PBEsol gives monoclinic ordered Ge1.5Si1.5N4 (space group #5) (-0.8% equibiaxial strain in (001)) a mean electron mass of 0.39 m_e. LDA predicts that klockmannite CuSe (space group #194) (+2.4% biaxial strain in (0001), no Poisson relaxation) has a density of states within about 0.4 eV of the Fermi level of 0.357 states/eV per atom, an energy relative to the unstrained cell of 15.37 meV/atom and a mean in-plane stress, positive in tension of 5.168 GPa. r2SCAN predicts that a two-dimensional structure of WSSe (ε_biax = +0.8% in plane) (remark: doubtful) has an ionization energy of 5.92 eV. PBEsol predicts that orthorhombic SrPbTi2O6 (space group #25) (strained +4.5% in shear between [001] and [100]) (remark: doubtful: two programs disagree under PBEsol) has a hole mass (harmonic mean over directions) of 0.961 m_e.